First-principles data

DFT (PBEsol) predicts that USrBa$_2$O$_6$ (R-3) has a net moment of 0.00 μB/atom.
DFT (PBEsol) predicts that Ti$_2$CN (R-3m) has a net moment of 0.00 μB/atom.